Computed values

[DFT-r2SCAN] vanadium aluminum carbide (V2AlC) (space group P6_3/mmc, #194), N at a vacancy trap on the C sublattice, N coordinated by 6 V: minimum N-V distance = 2.00 Å, N–vacancy distance (vacancy on the nearest ideal C site) = 0.00 Å